DFT results

Crystal	Case	Method	Remark	Ni–C distance to the 4 nearest C neighbors [Å]	Force constant k of the Ni–C stretch (4 nearest C atoms) [eV/Å²]
diamond (carbon)	Ni_{C} defect, charge state -1, 3 unpaired electrons	DFT-PBEsol	its small supercell probably lowers the symmetry; from a small supercell, whose images affect the defect strongly	1.76	22.8
3C-carborundum	Ni_{Si} defect, in the q = +2 charge state	DFT-PBEsol	from a small supercell, whose images affect the defect strongly	1.90	7.0